Computed values

| Crystal | Space group | Case | Functional | Remark | Activation energy for net-transport (non-tracer) diffusion of Hf along the c axis at 300 °C [eV] | log10 of the mass-transport (non-tracer) diffusion coefficient of Hf along the c axis in cm²/s at 100 °C | log10 of the mass-transport (non-tracer) diffusion coefficient of Hf along the c axis in cm²/s at 300 °C | log10 of the mass-transport (non-tracer) diffusion coefficient of Hf along the c axis in cm²/s at 400 °C |
|---|---|---|---|---|---|---|---|---|
| HfSi | Pnma | 0.2 at.% excess Si | PBEsol + transition-state theory with r2SCAN vibrations | the same calculation in r2SCAN missed its lab check on diffusion in compounds; a lower path may exist | 3.86 | -57.2 | -39.0 | -33.9 |